Simulation summary

Q: What does GIPAW in r2SCAN-L, on the structure from r2SCAN give for N3 P1 Si1 [#4]?
A: The δ_iso(³¹P) is -26 ppm and the largest ³¹P magnetic shielding span (σ_33 − σ_11) is 196 ppm.